Calculated properties

Within PET-OMAD-S (machine-learned potential), the AuCuSb2(10-10) surface (P-3m1) (7.4 Å film) is found to have a surface energy of 0.47 J/m².
Within DFT-PBE, the ScInN2(010) surface (Pmmn) (9.1 Å film) is found to have a surface energy of 0.94 J/m².
The (010) surface of MoGeSi (Fdd2) (11.0 Å film) was studied in DFT-r2SCAN, where its surface energy equals 1.49 J/m².
the K2Au2GeSe4(010) surface (Fddd) (14.0 Å film) was studied in DFT-PBE, where its surface energy equals 0.15 J/m².
the half-Heusler MnPtSb(110) surface (4.4 Å film) was studied in DFT-r2SCAN (remark: doubtful: it includes the strain energy of another functional's geometry), where its surface energy equals 1.10 J/m².
the MnS(001) surface (Fm-3m) (9.9 Å film) was studied in DFT (LDA) (remark: not the ground state), where its surface energy equals 0.68 J/m².
The (100) surface of Cu3Al (Pmmn) (6.4 Å film) was studied in revPBE (remark: doubtful: it includes the strain energy of another functional's geometry), where its surface energy equals 1.13 J/m².
Within SevenNet-0 (machine-learned potential), the L11 CoPt(11-20) surface (R-3m) (6.7 Å film) is found to have a surface energy of 2.15 J/m².
The (0001) surface of η-TiNi3 (P63/mmc) (18.5 Å film) was studied in MEAM (force field), where its surface energy equals 2.10 J/m².
Within DFT-PBEsol, the CoAl7(110) surface (P2/m) (9.6 Å film) is found to have a surface energy of 0.78 J/m².
the KTiS2(11-20) surface (R-3m) (5.5 Å film) was studied in SevenNet-l3i5 (machine-learned potential), where its surface energy equals 0.34 J/m².
The (010) surface of SnGeN2 (Ima2) (3.8 Å film) was studied in DFT-PBE (remark: doubtful: it includes the strain energy of another functional's geometry), where its surface energy equals 0.98 J/m².
Within DFT-r2SCAN, the WMo6(001) surface (C2/m) (5.2 Å film) (remark: doubtful: it includes the strain energy of another functional's geometry) is found to have a surface energy of 3.33 J/m².
the TiSiO4(001) surface (P2/c) (6.7 Å film) was studied in PBEsol+U (remark: doubtful: it includes the strain energy of another functional's geometry), where its surface energy equals 1.30 J/m².
the MgC2(001) surface (I4/mmm) (8.4 Å film) was studied in DFT-PBE (remark: doubtful: it includes the strain energy of another functional's geometry), where its surface energy equals 0.97 J/m².
Within DFT-PBE, the Sc4AlN5(100) surface (C2/m) (13.6 Å film) is found to have a surface energy of 3.30 J/m².